Compound, Space group, Case, Functional, Limited density-of-states mass of the electrons in HSE06 [mₑ]
SiP, R-3c, carriers: electrons, HSE06 hybrid DFT, 1.22